First-principles data

Crystal & Symmetry & System & Method & Result \\
\hline
Zr2NbB4 & Immm, No. 71 & - & DFT (PBEsol) & lattice constant a 3.149 Å; length of lattice vector b 3.414 Å; cell length c 14.72 Å; density 6.685 g/cm³; avg. NN distance rNN 2.092 Å \\
VPd6In & P4/mmm & at 5 GPa & r2SCAN meta-GGA & lattice constant a 3.892 Å; cell length c 7.826 Å; density 11.26 g/cm³; avg. NN distance rNN 2.711 Å; d_min(In–first shell) 2.752 Å; maximum distance from In to its first-shell neighbors 2.824 Å \\
Al3BP4 & R3m, No. 160 & - & r2SCAN meta-GGA & lattice constant a 3.714 Å; cell length c 36.86 Å; density 2.440 g/cm³; avg. NN distance rNN 2.219 Å \\
In4Al2N3As3 & P3m1 & at 3 GPa & r2SCAN meta-GGA & lattice constant a 3.743 Å; cell length c 18.83 Å; density 5.671 g/cm³; avg. NN distance rNN 2.199 Å; d_min(N–first shell) 1.835 Å; maximum distance from N to its first-shell neighbors 2.239 Å \\